- Pt3NiCuAl7 (Amm2, orthorhombic), neutral nickel antisite on the platinum site (next to 7 Al and 1 Ni), 24-atom supercell: HSE06 density of states within about 0.4 eV of the Fermi energy 0.291 states/eV per atom